Task: estimate the HSE06 result for Cs2NiSb2 (Immm).
Answer: calculated bandgap energy 0.0 eV

Q: What does r²SCAN give for Ra(N3)2 (P21/m)?
A: The calculated bandgap energy is 4.4 eV.

Q: What does r²SCAN give for NaCa2SbH2 (Cmcm)?
A: The calculated bandgap energy is 1.9 eV.

Q: What does r²SCAN give for Li2BeB2O5 (C2221)?
A: The calculated bandgap energy is 7.8 eV.

Q: What does r2SCANh give for NaLu5Ti2O12 (P-1)?
A: The calculated bandgap energy is 4.6 eV.

Q: What does HSE06 give for Mg2NBr (R-3m)?
A: The calculated bandgap energy is 3.4 eV.

Q: What does r2SCAN+rVV10 give for h-BC3 (P6/mmm)?
A: The calculated bandgap energy is 0.0 eV.

Task: estimate the HSE06 result for hexagonal La2O2S.
Answer: calculated bandgap energy 4.1 eV

Task: estimate the r2SCAN+rVV10 result for BaPd2InF (P4/nmm).
Answer: calculated bandgap energy 0.0 eV

Q: What does HSE06+D3 give for CsTlO2 (C2/c)?
A: The calculated bandgap energy is 2.2 eV.

Task: estimate the HSE06 result for Na2AgPO4 (I-4).
Answer: calculated bandgap energy 3.8 eV

Task: estimate the an optimally tuned hybrid with spin-orbit coupling result for BaPb3F8 (Pm).
Answer: calculated bandgap energy 6.8 eV

Task: estimate the HSE06 result for TlGeTe2 (C2/c).
Answer: calculated bandgap energy 0.0 eV

Task: estimate the HSE06 result for ScZr2Br2Cl5 (P1).
Answer: calculated bandgap energy 0.7 eV

Q: What does HSEsol give for CsSn2Cl5 (I4/mcm)?
A: The calculated bandgap energy is 3.8 eV.

Q: What does HSE06 give for Cs2NiSe4 (C2/m)?
A: The calculated bandgap energy is 1.7 eV.

Q: What does HSE06 give for HgPtF6 (R-3)?
A: The calculated bandgap energy is 4.0 eV.

Task: estimate the r2SCAN+U result for TlCr2O4 (Fd-3m).
Answer: calculated bandgap energy 0.0 eV

Q: What does HSE06 give for Rb2KYF6 (R3)?
A: The calculated bandgap energy is 8.3 eV.

Task: estimate the an optimally tuned hybrid with spin-orbit coupling result for anti-Ruddlesden–Popper Ba4As2O (I4/mmm).
Answer: calculated bandgap energy 1.4 eV

Q: What does r2SCAN+rVV10 give for RbNaTl2Te4 (I422)?
A: The calculated bandgap energy is 0.1 eV.

Task: estimate the DD-r2SCANH with spin-orbit coupling result for Cs2Mg(CO3)2 (R-3m).
Answer: calculated bandgap energy 8.3 eV

Q: What does r²SCAN give for LiRh3NbO8 (R-3m)?
A: The calculated bandgap energy is 0.0 eV.

Task: estimate the r²SCAN result for AuCu3-type YPt3.
Answer: calculated bandgap energy 0.0 eV